Calculated properties

PET-MAD-S 1.6 (machine-learned potential) run on KLi₂BN₂ (I4/mmm), (110) in-plane biaxial strain of +1.5% finished: atomic volume = 11.9 Å³/atom
rev-vdW-DF2 run on Sn₃Pb₃C₄Ge₂ (P3m1) finished: atomic volume = 21.7 Å³/atom
r2SCAN run on Ta₅W₂C₇ (R3̄m), -2% uniaxial strain parallel to [11̄00] finished: length of lattice vector c = 54.05 Å, D_calc = 14.90 g cm⁻³, nearest-neighbor distance averaged over all atoms = 2.188 Å, minimum first-shell distance around C = 2.149 Å, longest C–neighbour distance in the first coordination sphere = 2.241 Å, average transverse strain = 0.558 %
PBE+D3(BJ) run on Ta₂WReS₈ (Pmm2) finished: unit cell dimension a = 3.206 Å, b = 12.01 Å, length of lattice vector c = 5.560 Å, D_calc = 7.664 g cm⁻³, nearest-neighbor distance averaged over all atoms = 2.412 Å, minimum first-shell distance around Ta = 2.438 Å